Calculated properties

Li2PtH6 in Fm-3m (-1% uniaxial strain along [110]) was studied in r²SCAN, where its energy relative to the unstrained structure equals 0.094 meV per atom and its uniaxial stress σ (positive in tension) equals -0.636 GPa.
Within rMS-RPBEl, MoReSe₄ in No. 65 is found to have a mean atomic volume of 21.0 Å^3/atom.
PtCr in No. 123 was studied in PBEsol+DMFT, where its largest local d moment surviving at long times in the paramagnet equals 2.002 μB and its maximum short-time (τ = 0) d-shell moment equals 2.804 μB.
Within r²SCAN+rVV10, BiSbSe₂Te in No. 156 is found to have a mean atomic volume of 30.5 Å^3/atom.
Within r²SCAN-L, Pt₂WSSe₅ in No. 156 (remark: doubtful: it includes the strain energy of another functional's geometry) is found to have a formation energy of -0.33 eV atom⁻¹.
B11 TiAu in P4/nmm (-1% biaxial strain in the (001) plane) was studied in LDA, where its near-Fermi-level density of states (DOS, window half-width ≈ 0.2 eV) equals 0.521 states/eV per atom, its ⟨v_F⟩ equals 4.032 10⁵ m/s, its energy relative to the unstrained structure equals 1.776 meV per atom and its average in-plane stress (tensile positive) equals -1.842 GPa.
Within MACE-MPA-0 (machine-learned potential), ScCuS2O8 in C2/m (remark: doubtful: it relaxed to a cell whose proportions differ from the given one's by over 8%) is found to have a formation energy of -1.88 eV atom⁻¹.
TaSm₆O₁₂ in No. 148 was studied in SevenNet-l3i5 (machine-learned potential), where its K_0 equals 132 GPa.
stannite HgCu₂GeS₄ in No. 121 (biaxial ε_∥ = +1%, (100) plane) was studied in GGA-PBEsol, where its energy relative to the unstrained structure equals 0.872 meV per atom and its average in-plane stress (tensile positive) equals 0.760 GPa.
KH2OCl in Pmma was studied in GGA-PBEsol, where its formation energy equals -1.44 eV atom⁻¹.
Ge₂Si₇C in No. 44 ([010], [100] shear strain component = +1.5%) was studied in vdW-DF2 (remark: doubtful: the gap is so narrow that the bands may be crossed or inverted), where its calculated lowest direct band-gap energy E_dir equals 0.213 eV.
NbRb₃O₄ in No. 121 was studied in SevenNet-l3i5+D3(BJ) (machine-learned potential), where its C44 equals 8.59 GPa, its Poisson's ratio ν_H in the Hill approximation equals 0.405, its longitudinal sound velocity v_l (polycrystalline) equals 3.522 km s⁻¹, its polycrystalline shear wave velocity equals 1.409 km s⁻¹ and its Debye temperature Θ_D from the average sound velocity equals 164.1 K.
NbHfPb₂Se₆ in No. 123 was studied in SOGGA (remark: doubtful: it includes the strain energy of another functional's geometry), where its formation energy equals -0.46 eV atom⁻¹.
BiBa₅PO₂ in No. 8 was studied in SevenNet-0+D3(BJ) (machine-learned potential), where its mean atomic volume equals 32.7 Å^3/atom.
cubic double perovskite strontium aluminum tantalate (biaxial ε_∥ = +1.5%, (110) plane) was studied in vdW-DF3-opt2, where its conduction-band effective mass equals 0.83 m_e.
silicon(IV) oxide in No. 4 was studied in r²SCAN+D3(BJ), where its conduction-band effective mass equals 0.54 m_e. As measured, SiO2 (amorphous) has an electron mass of 0.5 m_e (film, tunnelling effective mass, thermally grown thin oxide, Fowler-Nordheim tunnelling).